When BaAg₂Te₂ (space group P-1, triclinic) is calculated with r2SCAN+rVV10 shifted to the HSE06 gap, the RI at 589 nm (vibration direction 46° from b) is 3.31, the RI at 589 nm (vibration direction 44° from b) is 3.51 and the refractive index for 589 nm light polarised at an angle of 42° to the a-axis is 3.68. When RbMnBr₂F (space group P4/mmm, tetragonal) is calculated with r2SCAN+U+rVV10 shifted to the HSE06 gap, the refractive index perpendicular to the c axis at 589 nm is 1.85 and the refractive index nc at 589 nm is 1.72. When K2Rh2SnO6 (space group C2/m) is calculated with r2SCAN shifted to the HSE06 gap, the index of refraction at 589 nm for light polarized perpendicular to the ab-plane is 1.92, the index of refraction along a at a wavelength of 589 nm is 2.22 and the nb(589 nm) is 2.22. We ran r2SCAN+U shifted to the HSE06 gap on CeGaSn2Cl8 (space group P-1) and found that its index of refraction at 589 nm approximately perpendicular to the bc-plane is 1.86, its index of refraction at 589 nm for light polarized almost perpendicular to the ac-plane is 1.88 and its refractive index at 7° from [001] at a wavelength of 589 nm is 1.91. We ran r2SCAN+rVV10 shifted to the HSE06 gap on C₂₁H₁₈O₇ (space group P1, triclinic) and found that its refractive index for 589 nm light polarised at an angle of 25° to the a-axis is 1.59, its RI at 589 nm (vibration direction 35° from b) is 1.98 and its refractive index at 18° from [001] at a wavelength of 589 nm is 2.94. We ran r2SCAN shifted to the HSE06 gap on GdBi₂O₄At (space group P4/mmm, tetragonal) and found that its refractive index perpendicular to the c axis at 589 nm is 2.94 and its refractive index nc at 589 nm is 2.66. When Ba₃Ca₃As₂P₄ (space group P-62m, hexagonal) is calculated with r2SCAN+rVV10 shifted to the HSE06 gap, the refractive index perpendicular to the c axis at 589 nm is 2.93 and the refractive index nc at 589 nm is 4.03. When Sr₃Ga₁₀TiO₂₀ (space group C2/m, monoclinic) is calculated with r2SCAN shifted to the HSE06 gap, the refractive index for 589 nm light polarised at an angle of 7° to the a-axis is 1.82, the nb(589 nm) is 1.84 and the refractive index n for 589 nm light polarised almost normal to the a–b plane is 1.88. When H₉Si₃N (space group P-1, triclinic) is calculated with r2SCAN+rVV10 shifted to the HSE06 gap, the refractive index n for 589 nm light polarised almost normal to the a–b plane is 1.65, the RI at 589 nm (vibration direction 5° from b) is 1.67 and the index of refraction at 589 nm approximately perpendicular to the bc-plane is 1.68. We ran r2SCAN shifted to the HSE06 gap on YAg2BiSe4 (space group P2/m) and found that its index of refraction along a at a wavelength of 589 nm is 4.19, its nb(589 nm) is 4.57 and its index of refraction at 589 nm for light polarized perpendicular to the ab-plane is 4.70. We ran r2SCAN+rVV10 shifted to the HSE06 gap on BiOF (bismuth oxide fluoride) (space group Pnma, orthorhombic) and found that its index of refraction along a at a wavelength of 589 nm is 2.20, its nb(589 nm) is 2.28 and its refractive index nc at 589 nm is 2.18. As measured, BiOF (zavaritskite, P4/nmm) has a refractive index of 2.213 (at 589 nm, in the basal plane) and a refractive index of 2.213 (at 589 nm). When C₁₁H₁₃NO (space group P2₁, monoclinic) is calculated with r2SCAN+rVV10 shifted to the HSE06 gap, the refractive index nc at 589 nm is 1.74, the nb(589 nm) is 1.76 and the n(589 nm) for E ⊥ bc is 1.78. When Rb₂Rh(NO₃)₅·H₂O (space group P-1, triclinic) is calculated with r2SCAN shifted to the HSE06 gap, the RI at 589 nm (vibration direction 42° from b) is 1.68, the RI at 589 nm (vibration direction 53° from b) is 1.69 and the refractive index at 16° from [001] at a wavelength of 589 nm is 1.78. We ran r2SCAN+rVV10 shifted to the HSE06 gap on KHfS3 (space group C2/c) and found that its refractive index for 589 nm light polarised at an angle of 6° to the a-axis is 2.31, its nb(589 nm) is 2.41 and its refractive index n for 589 nm light polarised almost normal to the a–b plane is 2.56. When Tl₅TaS₄Cl₂ (space group Amm2, orthorhombic) is calculated with r2SCAN+rVV10 shifted to the HSE06 gap, the index of refraction along a at a wavelength of 589 nm is 2.68, the nb(589 nm) is 2.61 and the refractive index nc at 589 nm is 2.52. We ran r2SCAN+rVV10 shifted to the HSE06 gap on K3LiNp2S6 (space group C2/m) and found that its index of refraction at 589 nm for light polarized perpendicular to the ab-plane is 2.14, its refractive index for 589 nm light polarised at an angle of 32° to the a-axis is 2.34 and its RI at 589 nm (vibration direction 32° from b) is 2.40. When Mg₃(AsO₄)₂·8H₂O (space group C2/m, monoclinic) is calculated with r2SCAN+rVV10 shifted to the HSE06 gap, the refractive index for 589 nm light polarised at an angle of 17° to the a-axis is 1.59, the nb(589 nm) is 1.61 and the refractive index at 32° from [001] at a wavelength of 589 nm is 1.62. Experimentally, Mg3(AsO4)2·8H2O (C2/m) has a refractive index of 1.571 (hoernesite, monoclinic, at 589 nm). When RuBiSb (space group P2₁/c, monoclinic) is calculated with r2SCAN shifted to the HSE06 gap, the index of refraction along a at a wavelength of 589 nm is 4.73, the nb(589 nm) is 5.20 and the index of refraction at 589 nm for light polarized perpendicular to the ab-plane is 5.58. We ran r2SCAN+rVV10 shifted to the HSE06 gap on In₂SnSe₃ (space group P2₁/m, monoclinic) and found that its refractive index for 589 nm light polarised at an angle of 21° to the a-axis is 3.20, its refractive index at 26° from [001] at a wavelength of 589 nm is 3.98 and its nb(589 nm) is 4.08. When MgMn2O4 (space group P21) is calculated with r2SCAN+U shifted to the HSE06 gap, the refractive index for 589 nm light polarised at an angle of 30° to the a-axis is 2.31, the nb(589 nm) is 2.33 and the refractive index at 17° from [001] at a wavelength of 589 nm is 2.47. When La₂HfSe₅ (space group Pnma, orthorhombic) is calculated with r2SCAN shifted to the HSE06 gap, the index of refraction along a at a wavelength of 589 nm is 3.34, the nb(589 nm) is 3.62 and the refractive index nc at 589 nm is 3.37. When Cs₂BaNpSe₄ (space group P2/m, monoclinic) is calculated with r2SCAN+rVV10 shifted to the HSE06 gap, the refractive index at 45° from [001] at a wavelength of 589 nm is 2.25, the refractive index for 589 nm light polarised at an angle of 28° to the a-axis is 2.52 and the nb(589 nm) is 2.58. We ran r2SCAN shifted to the HSE06 gap on Ba₃PaF₁₀ (space group Cmcm, orthorhombic) and found that its index of refraction along a at a wavelength of 589 nm is 1.55, its nb(589 nm) is 1.53 and its refractive index nc at 589 nm is 1.55. We ran r2SCAN+U shifted to the HSE06 gap on Li2Ni3F8 (space group C2/m) and found that its n(589 nm) for E ⊥ bc is 1.47, its refractive index nc at 589 nm is 1.50 and its nb(589 nm) is 1.50. When PbWO₃(SeO₃) (space group P-1, triclinic) is calculated with r2SCAN shifted to the HSE06 gap, the refractive index at 31° from [001] at a wavelength of 589 nm is 2.16, the refractive index for 589 nm light polarised at an angle of 41° to the a-axis is 2.20 and the RI at 589 nm (vibration direction 6° from b) is 2.24. We ran r2SCAN shifted to the HSE06 gap+SOC on Ba₃InBi₃ (space group P6₃/m, hexagonal) and found that its refractive index perpendicular to the c axis at 589 nm is 3.55 and its refractive index nc at 589 nm is 2.94. We ran r2SCAN+rVV10 shifted to the HSE06 gap on Rb₂PdI₂Br₄ (space group I4/mmm, tetragonal) and found that its refractive index perpendicular to the c axis at 589 nm is 2.63 and its refractive index nc at 589 nm is 1.54. When Li₁₀N₃Cl (space group P-6m2, hexagonal) is calculated with r2SCAN shifted to the HSE06 gap, the refractive index perpendicular to the c axis at 589 nm is 2.15 and the refractive index nc at 589 nm is 2.14. We ran r2SCAN shifted to the HSE06 gap on LaHfSbO₆ (space group P-31c, trigonal) and found that its refractive index perpendicular to the c axis at 589 nm is 1.95 and its refractive index nc at 589 nm is 1.89. When C18H16N14O2Zn (space group P-1) is calculated with r2SCAN+rVV10 shifted to the HSE06 gap, the refractive index for 589 nm light polarised at an angle of 34° to the a-axis is 1.58, the RI at 589 nm (vibration direction 40° from b) is 1.93 and the RI at 589 nm (vibration direction 50° from b) is 2.23. We ran r2SCAN+rVV10 shifted to the HSE06 gap on C₁₂H₁₀BiI₃N₂ (space group P-1, triclinic) and found that its refractive index at 39° from [001] at a wavelength of 589 nm is 2.10, its RI at 589 nm (vibration direction 23° from b) is 2.23 and its refractive index for 589 nm light polarised at an angle of 15° to the a-axis is 2.44. When Ca₃Cu₂O₅ (space group Immm, orthorhombic) is calculated with r2SCAN shifted to the HSE06 gap, the index of refraction along a at a wavelength of 589 nm is 1.92, the nb(589 nm) is 2.86 and the refractive index nc at 589 nm is 2.33.